First-principles data

Q: What does mTASK give for Eu2H3F (P-3m1, #164)?
A: The calculated band gap is 0.16 eV.

Q: What does HSE06 hybrid DFT give for Na4Ba2SrCaBi4 (C2/m)?
A: The calculated band gap is 0.51 eV.

Q: What does HSE06 hybrid DFT give for Cd2LaInSi (I4mm, #107)?
A: The calculated band gap is 0.00 eV.

Q: What does MS2 give for Na3VSSe3 (R3m) (on the lattice of Ag3VSSe3)?
A: The calculated band gap is 1.87 eV.

Task: estimate the rVV10 result for CO2 (Pbcn, #60) ((100) in-plane biaxial strain of -2.25%).
Answer: calculated band gap 6.27 eV

Q: What does r2SCAN meta-GGA give for ordered CaCd0.5Zn0.5Se2 (I-42m, #121)?
A: The calculated band gap is 2.03 eV.

Q: What does HSE06 hybrid DFT give for TiSnPtTe6 (Cm) (-1.2% biaxial strain in the (010) plane) (remark: doubtful)?
A: The calculated band gap is 0.22 eV.

Task: estimate the GW (G0W0@PBE) result for Bi2CuAgO4 (P-6m2, #187) (cell parameters taken from Y2CuAgO4).
Answer: calculated band gap 0.81 eV

Q: What does B1WC give for Cs2MnF5 (P4/mmm, #123) ((001) in-plane biaxial strain of +0.5%) (remark: not the ground state; doubtful)?
A: The calculated band gap is 2.62 eV.

Q: What does M06-SX give for NbRu5Al4 (P4/mmm, #123) (under an applied pressure of 5 GPa)?
A: The calculated band gap is 0.00 eV.

Q: What does HSE03 give for AgPAsN (C2, #5) (C2 site ordering, fraction of unlike pairs = 50%) (remark: doubtful: the cells may differ in a second way, such as a distortion that only some of them made, so their differences needn't come from the stated change)?
A: The calculated band gap is 0.00 eV.

Task: estimate the HSE06 hybrid DFT result for ordered Sn0.5Ge0.5InP2 (Fmm2, #42) ((001) in-plane biaxial strain of +3%).
Answer: calculated band gap 0.00 eV